Computed values

ordered In0.5Ga0.5S, two-dimensional crystal / DFT (PBEsol) (remark: doubtful) / ionization energy 6.55 eV
Pb2ZrTiO6 (P4/mmm) / SevenNet-l3i5 (machine-learned potential) / volume 13.7 Å³ per atom
SrIn2Ag (#123), +3% uniaxial deformation along [100] / DFT (PBEsol) (remark: without LO-TO splitting) / highest zone-center phonon 133 cm⁻¹
ordered Hf0.25Zr0.75Si (#51), in the unit cell of HfTi3Si4 / DFT (PBE) / density of states within about 0.4 eV of the Fermi level 0.387 states/eV per atom